Interstitial H (charge 0; as H on metal; nearest metals Zn at 1.7 Å, Ga at 2.1 Å, Zn at 2.8 Å, Ga at 3.2 Å and In at 3.4 Å) in amorphous InGaZnO4 (cooled at 3 K/ps) was studied in r2SCAN meta-GGA (remark: not checked against measurements; a learned potential made the glass; this form is never the stable one in HSE06), where its standard deviation of the whole ESR pattern from In, Ga and H hyperfine splittings equals 16.4 mT, its standard deviation of the whole ESR pattern from In, Ga and H hyperfine splittings (without the nucleus that adds most) equals 4.4 mT and its participation ratio of the spin (as a share of a cell of about 170 atoms) equals 0.039.
Within r2SCAN meta-GGA, fcc Al Σ11 (113)[1-10] symmetric tilt grain boundary containing O solute (Γ = 1/0.93 atoms/nm²) (remark: this method missed its lab check) is found to have a segregation energy from an interstitial site in bulk Al (negative if bound) (most stable site) of -0.11 eV.
Within rev-vdW-DF2, inward diffusion of B at the Si-terminated CoSi2(111) surface (2.0 B atoms/nm², from its most stable site on the surface to that up to 2.58 Å deep) (remark: not checked against measurements; the thin clean slab is slightly more stable with its upper planes slid) is found to have an overall barrier (without zero-point energy) of 1.35 eV, a zero-point correction to the barrier of 0 eV and a rate prefactor (300 °C) of 4.5e+12 s⁻¹.
The reaction SiH2I2 → SiH2I* + I* at a full inhibitor layer of butanethiol (bound by BuSH → C4H9* + S* + ½ H2; 2.7 per nm²), less one molecule per cell, on clean (110) facet of W (surface cell area 1.48 nm², p = 10 Pa) was studied in transition-state theory on optB88-vdW//r2SCAN+rVV10 (remark: not checked against measurements; the product can fall back, so it assumes a further step that takes 1 s; with estimated vibrations), where its log10 of the net rate per site in s⁻¹, ignoring competing reactions (250 °C) equals 0.4, its log10 of the net rate per site in s⁻¹, ignoring competing reactions (400 °C) equals 0.3 and its log10 of the net rate per site in s⁻¹, ignoring competing reactions (550 °C) equals 0.3.
Within HSE06 on r2SCAN geometries, an O atom (bonded to 2 In and 2 Zn; 3.41 Å from the defect) at an O vacancy holding one H (charge +1; as H on metal; the missing O was bonded to 1 In and 3 Zn; nearest metals Zn at 1.9 Å, In at 1.9 Å, Zn at 2.1 Å, Zn at 2.6 Å and Zn at 3.3 Å) in amorphous In-Zn-O with In:Zn = 1:1 (remark: such values missed their lab check; a learned potential made the glass) is found to have a quadrupole coupling C_Q of ¹⁷O of 1.57 MHz.
Within r2SCAN+rVV10, TiCl4 on an otherwise clean Mo(110) surface (molecular adsorption, coverage 0.89 nm⁻²) (remark: partly dissociated, with a bond stretched by over 18%; at best metastable, as a reacted form is lower in r2SCAN+rVV10) is found to have a net Bader charge on the adsorbate of -1.28 e and a work function change on adsorption of -0.30 eV.
Within rev-vdW-DF2//r2SCAN+rVV10, the reaction [C6H13S]* + Ru(EtCp)2 → EtCp* + [C6H13S]Ru(EtCp) (Ru(EtCp)2 = bis(ethylcyclopentadienyl)ruthenium) at a full inhibitor layer of hexanethiol (bound by HexSH → C6H13S* + ½ H2; 5.6 per nm²) on clean (100)-oriented TiN surface (1.78 nm² supercell) (remark: not checked against measurements; a surface atom is drawn up, over an unknown barrier; from a constrained structure, not a true saddle; its electronic state is in doubt) is found to have a transition-state energy (relative to the separated reactants) of 10.60 eV and an activation barrier (from the adsorbed state) of 11.02 eV.
The etch step (*N)2SnF2 + H2O(g) → (*N)SnF2(OH) + *NH (H2O breaking the Sn-N back bond; once the site has reacted with 1 HF; Sn in place of the reacting Si atom; the site also has a dative bond to *NH2) on β-Si3N4(0001) with 6.0 NH2 and 6.0 NH per nm² (1.50 nm² cell) was studied in rev-vdW-DF2//r2SCAN+rVV10 (remark: not checked against measurements; other bonds change too), where its reaction energy (from the separated reactants to the product, at the best site found) equals -0.64 eV.
Within r2SCAN meta-GGA, an O atom (bonded to 3 In and 1 Ga; 3.04 Å from the defect) at interstitial H (charge -1; as H on metal; nearest metals In at 1.8 Å, Zn at 1.8 Å, In at 2.8 Å, Zn at 2.8 Å and Zn at 3.0 Å) in amorphous phase of In-Ga-Zn-O with 3:1:2 cation stoichiometry (remark: not checked against measurements; a learned potential made the glass; usually not the lowest form at this charge; includes a lasting rearrangement of the glass; without the cell's charged background, about 0.2 eV higher per unit of positive charge; with the core hole its sign may differ) is found to have an initial-state O 1s binding-energy shift (relative to its element's mean in the defect-free film) of -0.20 eV and an initial-state O 1s binding-energy shift (relative to the same atom without the defect) of 0.04 eV.
Within r2SCAN+rVV10, Si(100)-(2×1) passivated with one H per dimer atom (two per dimer) at an adsorbed HCl coverage of 3.4 per nm² (1.18 nm² surface cell) (remark: a rebuilt layer, which a real surface needn't reach; from a provisional projection) is found to have a mean ICOHP of the intact back bonds to Si before the modification (lifted surface Si bonded to 3 Cl of the added atoms) of -5.06 eV and a mean ICOHP of the intact back bonds to Si after the modification (lifted surface Si bonded to 3 Cl of the added atoms) of -5.55 eV.
Within ωB97M-V/C-PCM//B3LYP-D4, the hydrolysis of the Ge-H bond of Ge(SiH3)(OH)2-H (SiGe cluster model) in water (associative mechanism, in pure water, 3 extra water molecules treated explicitly) (remark: this method missed its lab check) is found to have a Gibbs energy of the reactant complex relative to the separated reactants (25 °C) of 9.4 kJ/mol, a Gibbs energy of the intermediate relative to the separated reactants (adduct, 25 °C) of 100.8 kJ/mol, a Gibbs energy of the second transition state relative to the separated reactants (Ge-H breaks and H transfer, 25 °C) of 141.1 kJ/mol and a Gibbs energy of the product complex relative to the separated reactants (25 °C) of -13.9 kJ/mol.
CNCO adsorbed on the Co(0001) surface was studied in optB88-vdW//rev-vdW-DF2 (remark: the same calculation in rev-vdW-DF2 missed its lab check), where its formation energy (against CH4(g), NH3(g), H2O(g) and H2(g)) equals 3.86 eV.
Within HSE06 on r2SCAN+rVV10 geometries, a free-standing (111) slab of polar orthorhombic (Pca21) HfO2 with 3 cation layers (c as the polar axis, uptake of 4 H2O per surface plus transfer of 1 H⁺ from the positive to the negative surface, cell area 45 Å²) (remark: not checked against measurements; some molecules are loosely bound and turn easily; sensitive to the arrangement of H; the k-mesh can miss a band edge) is found to have an electron affinity (from the bulk band edge, polarization's positive face) of 0.82 eV and an electron affinity (from the bulk band edge, polarization's negative face) of -0.10 eV.
gaseous MoCl(OMe)⁻ (sextet, anion of: chloro(methoxo)molybdenum) was studied in PBE0-D3(BJ)//ωB97X-D3(BJ), where its electronic energy of the quartet relative to the sextet equals 0.63 eV.
Within rev-vdW-DF2, Al(CH3CH(CH2)CH3)Br/Al3Ta(110) (Al termination) is found to have a net Bader charge on the adsorbate of -0.33 e, a work function change on adsorption (one adsorbate per 1.4 nm²) of -0.02 eV and a highest harmonic wavenumber of the adsorbate of 3001 cm-1.
Within transition-state theory on ωB97M(2)//PBE0-D3(BJ), the gas-phase reaction B(NEt2)3 → BH(NEt2)2 + EtN=CHMe (remark: not checked against measurements) is found to have a log10 of the high-pressure rate constant in s⁻¹ (200 °C) of -17.3, a log10 of the high-pressure rate constant in s⁻¹ (300 °C) of -11.8 and a log10 of the high-pressure rate constant in s⁻¹ (400 °C) of -7.8.
The reaction Si-H* + AlMe3 → Si-AlMe2* + CH4 (ligand exchange on a hydrogen-ended surface) on Si0.5Ge0.5(100)-(2×1), with one H on each dimer atom (1.22 nm² cell) was studied in transition-state theory on ωB97M-V//r2SCAN+rVV10 (remark: not checked against measurements; one random arrangement of the alloy), where its log10 of the rate constant of crossing the barrier in s⁻¹ (from the adsorbed state, 300 °C) equals 1.4 and its log10 of the rate constant of crossing the barrier in s⁻¹ (from the adsorbed state, 400 °C) equals 3.0.
Within PBE0-D3(BJ)//ωB97X-D3(BJ), the gas-phase ligand exchange MoCp(CO)2(NO) + AlCl3 → MoCl(CO)2(NO) + AlCpCl2 (remark: not checked against measurements) is found to have a transition-state enthalpy at 298 K (relative to the separated reactants, singlet path, step 1 of 2) of 23.7 kJ/mol.
Within B3LYP-D4/C-PCM, the first transition state in the aqueous cleavage of the Ge-O bond of Ge(OH)2F-OGe(OH)3 (a cluster model of GeO2) by HF2⁻ (3 further explicit waters, etchant at 1 mol/L, associative path; at this point: Ge-F forms and H transfer) is found to have a Ge-O distance (bond to the leaving group) of 1.766 Å, a magnitude of the imaginary frequency of 154 cm-1, a Ge-F distance (forming bond) of 2.479 Å and an angle between the forming bond and the bond to the leaving group of 82 degrees.
SiF2 adsorbed on silanol-terminated α-cristobalite SiO2(101), 4.9 single (non-geminal) silanols per nm² (coverage 0.61 per nm², reacted: SiOHF2 (with OH from the surface, on Si)) was studied in RPBE-D3//r2SCAN+rVV10 (remark: the same calculation in r2SCAN+rVV10 missed its lab check; other products may be lower), where its reactive adsorption energy from the gas (negative if exothermic) equals -1.46 eV.
The point defect Rh_B in h-BN was studied in r2SCAN+rVV10 (remark: the spin is unsure), where its local moment on the Rh atom (charge -1, in its PAW sphere) equals 0.51 μB and its local moment on the Rh atom (charge -3, in its PAW sphere) equals 0.55 μB.
Within r2SCAN-D4/SMD//B3LYP-D4 with 12 explicit outer waters, the aqueous equilibrium [AsO2(OH)2]⁻ + C3H4O4 ⇌ [As(C3H2O4)(OH)4]⁻ (ligand, in any protonation state: malonate) (remark: not checked against measurements, and ωB97M-V/SMD's mean absolute error on binding constants is 1.8 log units) is found to have a log10 of the equilibrium constant at 25 °C of -6.2.
Within r2SCAN+rVV10, a freestanding ZrO2 membrane with (112) faces and 8 cation layers, derived from the tetragonal P42/nmc polymorph (indexing cell: 3.6 × 3.6 × 5.2 Å, surface substitution: 3 O by 2 N, substitutions per face: 1 per 37 Å² cell) (remark: not checked against measurements; it may have no barrier to the lower form; only metastable) is found to have an effective coordination number in cation layer 1 (counted from the face with the higher vacuum level) of 4.8, an effective coordination number in cation layer 2 (counted from the face with the higher vacuum level) of 6.4, an effective coordination number in cation layer 3 (counted from the face with the higher vacuum level) of 7.0, an effective coordination number in cation layer 4 (counted from the face with the higher vacuum level) of 6.1, an effective coordination number in cation layer 5 (counted from the face with the higher vacuum level) of 6.6 and an effective coordination number in cation layer 6 (counted from the face with the higher vacuum level) of 6.3.
The initial uptake of HfCl4 after the inhibitor butanal (100 Pa; a full layer wherever it stays) on bare TiN(100) against amorphous SiO2 terminated by 4.1 OH per nm² (gas-phase precursor at a pressure of 10 Pa) was studied in transition-state theory on rev-vdW-DF2//r2SCAN+rVV10 (no better than guessing on published processes) (remark: this method missed its lab check on sticking probabilities; first steps on ideal surfaces, not a film's selectivity; one patch of a glass that a learned potential made; the limits are for a further step that takes 1 s or no time; the slab has a lower form; this approach missed its lab check on selectivity; uptake on TiN(100) may be too high), where its lower limit of log10 of the uptake rate on TiN(100) over that on SiO2 (150 °C) equals -7.4, its lower limit of log10 of the uptake rate on TiN(100) over that on SiO2 (250 °C) equals -8.9, its lower limit of log10 of the uptake rate on TiN(100) over that on SiO2 (350 °C) equals -9.5, its upper limit of log10 of the uptake rate on TiN(100) over that on SiO2 (150 °C) equals -4.1, its upper limit of log10 of the uptake rate on TiN(100) over that on SiO2 (250 °C) equals -3.8 and its upper limit of log10 of the uptake rate on TiN(100) over that on SiO2 (350 °C) equals -3.4.
Within optB88-vdW//rev-vdW-DF2, the reaction Ir(C2H4)2(Cp)* + H* → Ir(C2H4)2* + CpH* on Ir(211) (remark: the same calculation in rev-vdW-DF2 missed its lab check; the path may rise further; a lower path, on which other bonds change too, may exist; only an estimate, as no saddle converged) is found to have an activation barrier from the separately adsorbed reactants of 1.12 eV.
The reaction Al-O + H2 → Al-H + H-O of one molecule with one Al-O bond in non-crystalline Al2O3 (representative scissile bond of 1.78 Å, attacked Al center 5-fold coordinated by O, departing O 3-fold by Al, angled 129° and 136° from that bond) was studied in PBE0-D3(BJ) on r2SCAN+rVV10 geometries (remark: a learned potential made the glass), where its calculated gap of the cell at Γ (before the molecule comes) equals 6.23 eV and its calculated gap of the cell at Γ (with the molecule beside it, before it reacts) equals 6.32 eV.
Within BEEF-vdW on rescaled rev-vdW-DF2 geometries, Ni in place of one Al atom in the top plane of the Al/Rh-terminated RhAl(110) surface (remark: the same calculation in rev-vdW-DF2 missed its lab check on pure metals) is found to have a substitution energy (Ni taken from ferromagnetic solid Ni, Al returned to solid Al) of 2.10 eV and a segregation energy (from the like site 4.3 Å deep, negative if this site is favored) of 0.02 eV.
Within HSE06 on r2SCAN+rVV10 geometries, zinc blende Al0.67Sc0.33N with Be on 6.25% of the cation sites and compensating vacancies on 2.08% of the N sites (stress-free, one quasi-random Al29Sc16Be3N47 cell) (remark: not checked against measurements) is found to have a highest filled level relative to the wurtzite phase's (aligned at the anions) of -0.07 eV and a lowest empty level relative to the wurtzite phase's (aligned at the anions) of -0.86 eV.
The point defect As_O in OZn (charge state -1) was studied in r2SCAN meta-GGA, where its on-site force constant of As (softest direction) equals 15.5 eV/Å², its on-site force constant of As (intermediate direction) equals 15.6 eV/Å² and its on-site force constant of As (stiffest direction) equals 15.6 eV/Å².
Within r2SCAN meta-GGA, one N atom replacing one O atom in amorphous In-Ga-Zn oxide (In:Ga:Zn atomic ratio 1:4:1) (remark: a learned potential made the glass; not checked against measurements, and a related check on crystals missed) is found to have a standard deviation over sites of the reaction energy of filling the O vacancy (from ½N2, charge 0 when empty and -1 when filled, Fermi level at the conduction band minimum) of 0.51 eV and a standard deviation over sites of the reaction energy of filling the O vacancy (from ½N2, charge +2 when empty and -1 when filled, Fermi level at the conduction band minimum) of 0.69 eV.
Within RPBE//rev-vdW-DF2, the reaction CH3I* → CH3* + I* on Si-terminated C49-TiSi2(021) (axes a < c < b) (remark: not checked against measurements) is found to have a reaction energy (each species adsorbed separately) of -1.78 eV.
Within B2GP-PLYP-D3(BJ)//ωB97X-D3(BJ), the gas-phase dissociation WH2F4 → WH2F3 + F (remark: not checked against measurements) is found to have a bond dissociation energy at 0 K of 4.86 eV.